HSE06 on r²SCAN geometries run on amorphous mixed oxide of indium, gallium and zinc in the atomic proportions 1:2:1, O atom (neighbours Zn at 1.99 Å (which has 4 O), Zn at 2.02 Å (5 O), In at 2.09 Å (5 O), In at 2.11 Å (6 O); 2.61 Å from the defect) at an O vacancy holding one H (charge +1; as H on metal; the missing O was bonded to 1 In and 2 Ga; nearest metals Ga at 1.6 Å, Ga at 2.8 Å, In at 2.8 Å, In at 2.9 Å and Zn at 3.2 Å) (remark: such values missed their lab check; a learned potential made the glass) finished: NQCC C_Q for ¹⁷O = 2.77 MHz, η_Q = 0.23